Calculated properties

We ran PBEsol on HSE06 geometries on Hf-site Pt in HZO (space group Pc) (polar orthorhombic phase, Hf and Zr in alternate (001) planes, charge -3, spin 1/2, about C1 symmetry, nucleus: Zr with 7 O at 2.02 to 2.33 Å and 1 Pt at 2.77 Å, 2.77 Å from the atom with the most spin) (remark: hardly checked against measurements for such a metal; this charge is never the stable one; the isotropic part is numerically unsure by about 3 MHz; the isotropic part lacks core polarization) and found that its ⁹¹Zr isotropic hyperfine coupling constant is 3.29 MHz.